Computed values

r2SCAN+rVV10 predicts that a Co2FeGa(110)/Mg2GeO4(110) stack has a shortest distance across of 1.83 Å and an interface dipole of -0.673 eV.